Q: What does DFT (r2SCAN) give for SnSi3 [Cm, #8] (remark: doubtful: it includes the strain energy of another functional's geometry)?
A: The E_f is 0.17 eV/atom.

Q: What does PBE+rVV10L give for a 2D slab of MoTiS2Te2 (remark: doubtful)?
A: The work function is 4.71 eV.

Q: What does DFT-PBE give for B2 NiMn (+2% biaxial strain in the (001) plane, other dimensions held) (remark: without LO-TO splitting)?
A: The highest Γ-point phonon frequency is 227 cm⁻¹.

Task: estimate the DFT-PBEsol result for SnSi4Ge5 [I-4m2, #119] (+1% uniaxial strain along [001]).
Answer: E(ε) − E(0) 0.637 meV atom⁻¹ and uniaxial stress (tension positive) 0.969 GPa

Q: What does PET-MAD-S 1.6 (machine-learned potential) give for MgCd5Te6 [P3m1, #156]?
A: The mean atomic volume is 35.0 Å³ per atom.

Q: What does DFT-PBEsol give for ZrSiC2 [P6_3mc, #186] (-3% biaxial strain in the (10-10) plane, other dimensions held) (remark: doubtful: the k-points may have missed a band edge, or a crossing of bands)?
A: The hole effective mass (harmonic mean over directions) is 0.227 m₀.

Task: estimate the SevenNet-l3i5 (machine-learned potential) result for Pb2SnTiO6 [P4mm, #99].
Answer: stiffness matrix element C11 170.2 GPa, stiffness matrix element C12 86.88 GPa, stiffness matrix element C13 48.93 GPa, stiffness matrix element C33 49.01 GPa and stiffness matrix element C44 -9.91 GPa

Task: estimate the DFT-PBEsol result for manganese monotelluride (MnTe) [Fm-3m, #225] (spins alternating (001) planes).
Answer: N(E) within ~0.4 eV of E_F 0.679 states/eV per atom, max. atomic spin moment m_s 3.987 μB and E − E_FM (FM-initialized reference) 3.21 meV per Mn atom
Experiment gives MnTe (NiAs type, P63/mmc) an ordered moment of 5 μB (for Mn).

Q: What does DFT-PBEsol give for Sr2NbSnO6 [P4/mmm, #123]?
A: The N(E) within ~0.2 eV of E_F is 0.246 states/eV per atom.

Task: estimate the LDA (VWN) result for GaAlPAs [R3m].
Answer: theoretical band gap E_g 1.14 eV

Task: estimate the DFT-PBEsol result for AuPdSn2 [P-31m, #162] (at 6 GPa) (remark: doubtful).
Answer: N(E) within ~0.4 eV of E_F 0.331 states/eV per atom

Task: estimate the DFT (r2SCAN) result for Li2NbTaO6 [R-3, #148].
Answer: theoretical band gap E_g 3.22 eV